ZrO<sub>2</sub> (space group P4<sub>2</sub>/nmc), substitutional selenium on the oxygen site by r2SCAN with HSE06 band edges (remark: the carriers may be the host's own; such peaks were too low in GaN) → emission peak if radiative (hole capture at charge -2) 4.36 eV
Mo(110), with half a layer of O in threefold hollows (2×1), surface Mo atom (bonded to 2 O and 10 Mo, and to N of the adsorbate; 1.0 Å below the adsorbate-free surface's top heavy atom) beside intact adsorbed HfCp(NMe2)3, coverage 0.89 per nm² by r2SCAN+rVV10 (remark: at best metastable, as a reacted form is lower) → shortest bond length Mo-O 2.07 Å, longest bond length Mo-O 2.12 Å, shortest bond length Mo-Mo 2.52 Å, longest bond length Mo-Mo 3.23 Å, bond length Mo-N (to the adsorbate) 2.45 Å
Sn in place of one Si atom in the top plane of the Si-terminated tetragonal WSi2(112) surface by rev-vdW-DF2 (remark: this method missed its lab check on pure metals) → substitution energy (Sn taken from solid α-Sn, Si returned to solid Si) -0.55 eV, segregation energy (from the like site 4.4 Å deep, negative if this site is favored) -2.55 eV
AlEt3 adsorbed on bare Pt(111), coverage 0.94 per nm², intact by rev-vdW-DF2 (remark: at best metastable, as a reacted form is lower in r2SCAN+rVV10) → shortest bond from adsorbate Al to surface Pt 2.61 Å
perovskite-phase GdScO<sub>3</sub>, (001)-oriented film under -1% biaxial strain, space group P21/m, pseudocubic axes with a ≤ b, single domain, 0 K, constant strain by r2SCAN+rVV10 with PBEsol's Born charges and ε∞ (remark: not checked against measurements) → lowest principal static permittivity 20.6, middle principal static permittivity 25.4, highest principal static permittivity 26.0
Ru in place of one N atom 2.1 Å below the TiN(100) surface, Ru displaced from the lattice site after relaxation by RPBE on rescaled rev-vdW-DF2 geometries (remark: the same calculation in rev-vdW-DF2 missed its lab check on pure metals) → substitution energy (Ru taken from solid Ru, N returned to gaseous NH3 minus 3/2 H2) 5.99 eV, segregation energy (from the like site 4.3 Å deep, negative if this site is favored) -0.70 eV
the reaction SiH2F2* → SiH2F* + F* on Ir(211) by harmonic transition-state theory on optB88-vdW//rev-vdW-DF2 (remark: the same calculation in rev-vdW-DF2 missed its lab check on barriers; a pose with a barely broken bond is lower; it probably has a faster way to split) → log10 of the backward rate constant in s⁻¹ (300 °C, per site at unit coverages) 6.2
B–Re pair (neutral atoms, isolated), lowest electronic state found, head-on collision, vs. center-of-mass energy by scalar-relativistic CCSD(T) (remark: not checked against measurements; lacks spin-orbit coupling, which matters here) → distance of closest approach (at 1 eV) 1.438 Å, distance of closest approach (at 3 eV) 1.373 Å, distance of closest approach (at 10 eV) 1.236 Å, distance of closest approach (at 30 eV) 1.056 Å, distance of closest approach (at 100 eV) 0.822 Å, distance of closest approach (at 300 eV) 0.616 Å
regular C-C bond with added 2 F near the interface of SiO2 on the polar faces of 4H-SiC (model 4), 4H-SiC(0001) Si-face/SiO<sub>2</sub>, interface no. 1, 1.1 Å on the semiconductor side by HSE (remark: one site in one model; the passivant doesn't stay bonded at the defect; the defect moves or rebonds away from this site; not checked against measurements) → binding energy (positive if bound) relative to 2 free F atoms (charge -1 before and after) 6.98 eV
amorphous In-Ga-Zn oxide (In:Ga:Zn = 5:1:3), O atom (bonded to 1 In and 3 Zn at 1.93 to 2.16 Å), defect-free, quenched sample 4 by r2SCAN with semicore states (remark: such values missed their lab check; a learned potential made the glass) → quadrupole coupling C_Q of ¹⁷O -2.31 MHz
gas-phase reaction CH3CH(CH3)NCCH2 → CH3CHCH3 + CH2CN by optB88-vdW//PBE0-D3(BJ) (remark: not checked against measurements) → reaction enthalpy at 298 K 221.7 kJ/mol
NaCl-type SnAs by r2SCAN + Boltzmann transport with electron-phonon scattering (remark: this method missed its lab check on Hall coefficients for a constant mean free path; the phonons aren't converged) → ordinary weak-field Hall coefficient at 295 K (negative if electron-like) -2.16 ×10⁻¹⁰ m³/C, phonon-limited Hall mobility at 295 K 23 cm²/(V s)
bare α-Al2O3(0001), etch step *Al + *OH + HBr(g) → *Al-Br + H2O(g) (HBr turning OH into H2O; once the site has reacted with 1 HBr), 1.37 nm² cell by rev-vdW-DF2//r2SCAN+rVV10 (remark: not checked against measurements) → adsorption energy before reaction (negative if bound) -0.93 eV, reaction energy (from the separated reactants to the separated products) 0.47 eV, reaction energy (from the separated reactants to the adsorbed products, before desorption) -0.98 eV, desorption energy of the gaseous product 1.44 eV
TiAl3 (space group I4/mmm), H migration by the interstitial mechanism, no tunneling, in the fastest direction, within the (001) plane, under 1 bar of H2, as if the solution stayed dilute and no compound formed by RPBE + harmonic transition-state theory on rescaled r2SCAN geometries and vibrations (remark: not checked against measurements) → log10 of the permeability in atoms/(m s) (100 °C) 9.5, log10 of the permeability in atoms/(m s) (400 °C) 13.9, log10 of the permeability in atoms/(m s) (800 °C) 15.9
O<sub>2</sub>-adsorbed slab of hydroxylated β-Ga<sub>2</sub>O<sub>3</sub>(010) with 5.8 terminal OH and 5.8 bridging OH per nm², associative (non-dissociative) adsorption at 0.73 nm⁻² by r2SCAN+rVV10 → deformation energy of the surface 0.00 eV, deformation energy of the adsorbate 0.00 eV, interaction energy of the deformed adsorbate and surface -0.22 eV, nonlocal dispersion term of the adsorption energy -0.13 eV, zero-point energy change on adsorption 0.02 eV, highest harmonic wavenumber of the adsorbate 1611 cm-1
Si<sub>40</sub>C<sub>44</sub>H<sub>60</sub> model of a-SiC:H at 42 at% H, one NO molecule by transition-state theory on r2SCAN+rVV10 (remark: not checked against measurements; the glass is a bond-switching model; the search can miss sites where the gas takes an electron or reacts; for the intact gas, which may also react with the glass; uncertain by an order of magnitude or more; a real film may be far more permeable; in some cells the gas is partly an ion, which semilocal DFT favours, or the barrier is only a lower bound for its path, or a lower path may be missing, or what the saddle joins is unconfirmed, or the top is approximate, as no saddle converged) → log10 of the permeability in mol/(m s Pa) (dilute gas, 25 °C, median over 5 cells) -38.1, log10 of the permeability in mol/(m s Pa) (dilute gas, 200 °C, median over 5 cells) -29.9, log10 of the permeability in mol/(m s Pa) (dilute gas, 400 °C, median over 5 cells) -25.7
amorphous In-Ga-Zn oxide (In:Ga:Zn = 2:1:1), In atom (bonded to 6 O at 2.10 to 2.38 Å), defect-free, quenched sample 4 by r2SCAN with semicore states (remark: such values missed their lab check, which had only other elements; a learned potential made the glass) → quadrupole coupling C_Q of ¹¹⁵In 235 MHz
fcc Ni, substitutional palladium atom by RPBE (remark: this method missed its lab check) → change in formation energy at a hydrostatic volume change of -1.5% 90 meV, change in formation energy at a hydrostatic volume change of +1.5% -86 meV, change in formation energy at -2% biaxial strain in the (111) plane 181 meV, change in formation energy at +2% biaxial strain in the (111) plane -154 meV, change in formation energy at -1% strain under uniaxial stress along [100] 17 meV, change in formation energy at +1% strain under uniaxial stress along [100] -16 meV
gaseous GaMe2Ph, name: dimethyl(phenyl)gallium by binary-encounter-Bethe (BEB) theory on Hartree-Fock orbitals with an ωB97M-V threshold (remark: not checked against measurements) → total electron-impact ionization cross section at 70 eV 21.4 Å², total electron-impact ionization cross section at 100 eV 20.8 Å², total electron-impact ionization cross section at 200 eV 16.6 Å², total electron-impact ionization cross section at 500 eV 9.88 Å², total electron-impact ionization cross section at 1000 eV 6.07 Å²
amorphous Si<sub>3</sub>N<sub>4</sub> film surface with NH<sub>2</sub> and NH site densities of 4.3 and 4.3 nm⁻², respectively, reaction N-H* + HfCl4 → N-HfCl3* + HCl at a full inhibitor layer of benzoic acid (bound by PhCOOH + NH2* → C7H5O2* + NH3; 4.3 per nm²), less one molecule per cell,, 10 Pa gas pressure, 1.16 nm² cell by transition-state theory on HSE06-D3(BJ)//r2SCAN+rVV10 (remark: not checked against measurements; its edge-sharing tetrahedra may be unusually reactive; one patch of a glass that a learned potential made; the slab has a lower form; with estimated vibrations) → Arrhenius activation energy of the reaction from the adsorbed state (250 °C) 1.58 eV, log10 of the rate constant of the reaction from the adsorbed state in s⁻¹ (250 °C) -4.4, log10 of the reverse rate constant in s⁻¹ (250 °C) 11.0, log10 of the reaction probability per collision (250 °C) -14.7
otherwise H-covered Si(001)-2×1, with one Ge atom just under the site, reaction SiH2Cl2(g) → SiH2Cl* + Cl* (dissociative adsorption) at the two atoms of one dimer (bare Si and bare Si), 2.36 nm² cell by r2SCAN+rVV10 (remark: this method missed its lab check on barriers) → activation barrier (from the adsorbed state) 0.07 eV, transition-state energy (relative to the separated reactants) -0.32 eV, reverse barrier 2.08 eV, overall barrier (largest rise from any state to a later one) 0.07 eV
the gas-phase reaction WF5(OH) → WF4(OH) + F by CCSD(T)//PBE0-D3(BJ) → bond dissociation enthalpy at 298 K 463.0 kJ/mol
rutile TiO<sub>2</sub>, substitutional iridium on the titanium site by G₀W₀@r2SCAN + r2SCAN relaxation energies (remark: spin-orbit coupling matters here, and is left out; less sure for a partly filled d or f shell; the host's gap is unsure; not converged with the cell's size; not checked against measurements) → transition level above valence band (0/-1) 1.65 eV
clean p(2×2) Si(100) with tilted (buckled) surface dimers and adsorbed CO, associative (non-dissociative) adsorption at 0.85 nm⁻² by CCSD(T)-corrected RPA+rSE//r2SCAN+rVV10 (remark: this method missed its lab check) → adsorption energy (negative if bound) -0.66 eV
substitutional aluminum (Al_Zn) near the interface in an amorphous Al<sub>2</sub>O<sub>3</sub>-on-InGaZn<sub>4</sub>O<sub>7</sub> stack, both layers amorphous, in the amorphous InGaZn<sub>4</sub>O<sub>7</sub>, 0.1 Å away from interface 1 by r²SCAN (remark: one site in one model; shallow levels aren't counted) → stable charge across the gap of amorphous InGaZn4O7 1 e
AlMe2(OiPr) adsorbed on bare rutile SnO2(110), associative (non-dissociative) adsorption at 0.78 nm⁻² by r2SCAN+rVV10 (remark: not checked against measurements; the gap nearly closes, so it's sensitive to the cell and method; depends on the slab's thickness; counts from the monomer, though the vapour can be largely dimers; at best metastable, as a reacted form is lower in r2SCAN+rVV10) → adsorption energy (negative if bound) -3.59 eV
CH<sub>3</sub>OH* → CH<sub>3</sub>O* + H* on Rh(111) precovered with 3.0 CH<sub>2</sub>CHCH<sub>2</sub>/nm², simulation cell of 1.01 nm² in the surface plane by optB88-vdW//rev-vdW-DF2 (remark: the same calculation in rev-vdW-DF2 missed its lab check on clean surfaces' barriers) → activation barrier from the adsorbed reactant 0.69 eV, reverse activation barrier from the separately adsorbed products 0.81 eV
amorphous InGaZnO4, O atom (neighbours Ga at 1.88 Å (which has 4 O), Zn at 1.97 Å (4 O), In at 2.06 Å (4 O); 2.78 Å from the defect) at an O vacancy (charge +2; the missing O was bonded to 3 In and 1 Ga; nearest metals Ga at 2.1 Å, In at 2.3 Å, In at 2.4 Å, In at 2.5 Å and Zn at 3.1 Å), 1 eV broadening, energy scale calibrated to ZnO's measured peak by r2SCAN with half a core hole (remark: such values missed their lab check; a learned potential made the glass; includes a lasting rearrangement of the glass) → onset of the O K-edge absorption (where the cross-section reaches 0.25 Mb) 531.53 eV, centroid of the O K-edge absorption (over 528 to 548 eV) 538.80 eV, peak energy of the O K-edge absorption (1st of 3 peaks) 535.5 eV, peak energy of the O K-edge absorption (2nd of 3 peaks) 537.6 eV, peak energy of the O K-edge absorption (3rd of 3 peaks) 547.4 eV
cyclo[CH(CH<sub>2</sub>CH<sub>3</sub>)CH<sub>2</sub>CH<sub>2</sub>CH<sub>2</sub>CH<sub>2</sub>]* → cyclo[C(CH<sub>2</sub>CH<sub>3</sub>)CH<sub>2</sub>CH<sub>2</sub>CH<sub>2</sub>CH<sub>2</sub>]* + H* on Co(0001) by rev-vdW-DF2 (remark: this method missed its lab check) → activation barrier from the adsorbed reactant 1.11 eV, energy of the transition state relative to the gas-phase reactant 0.40 eV
BN(C(CH<sub>3</sub>)(NCH<sub>3</sub>))(CH<sub>3</sub>)_ad → Me-amd_ad + B_ad at the ruthenium (10-15) surface, Me-amd: N,N'-dimethylacetamidinate by harmonic transition-state theory on optB88-vdW//rev-vdW-DF2 (remark: the same calculation in rev-vdW-DF2 missed its lab check on barriers) → log10 of the forward rate constant in s⁻¹ (200 °C) 3.4, log10 of the forward rate constant in s⁻¹ (300 °C) 5.0, log10 of the forward rate constant in s⁻¹ (400 °C) 6.1, log10 of the backward rate constant in s⁻¹ (300 °C, per site at unit coverages) 5.3
Ba-doped tetragonal (P42/nmc) Hf<sub>0.5</sub>Zr<sub>0.5</sub>O<sub>2</sub> with Ba on 3.12% of cation sites and compensating vacancies on 1.56% of O sites, Zr<sub>16</sub>Hf<sub>15</sub>BaO<sub>63</sub> SQS supercell, one configuration, matched to the polar phase's (111) plane at +2% biaxial strain, own lowest-energy orientation by r²SCAN (remark: the same calculation in r2SCAN+rVV10 missed its lab check; the tetragonal cell is distorted, and is tetragonal only on average) → mean static permittivity (at fixed strain) 30.3, static permittivity normal to the film (at fixed strain, with its fourfold axis at about 55° to the film's normal) 26.4, lowest principal static permittivity (at fixed strain) 25.2, middle principal static permittivity (at fixed strain) 27.1, highest principal static permittivity (at fixed strain) 38.6
Si substituting for Co at the Σ11 (113)[1-10] symmetric tilt grain boundary in fluorite CoSi2, one antisite atom per 0.94 nm² by r²SCAN (remark: not checked against measurements; the host has moments that may be an artifact; the fracture surfaces are metastable) → Rice-Wang change in the work of separation per antisite atom (negative if embrittling) (antisite atom left where the cleavage finds it) -1.21 eV, change in the work of separation per area (antisite atom left where the cleavage finds it) -0.21 J/m², free-surface segregation energy from a substitutional site in bulk CoSi2 (negative if bound) (antisite atom left where the cleavage finds it) -1.10 eV